Computed values

At the r²SCAN+rVV10 level, titanium-doped Hf0.5Zr0.5O2 in the polar Pca2_1 phase, Ti on 6.25% of cation sites (zero external stress, one special quasi-random Hf15Zr15Ti2O64 cell, domain-wall-free switching with interchange of the spacer and polar layers) (remark: not checked against measurements) shows an energy difference between the reversed and initial states at fixed dopant positions of 0.0 meV per formula unit and a half of the polarisation reversal 2P_s along the c-axis of 53.5 μC/cm2.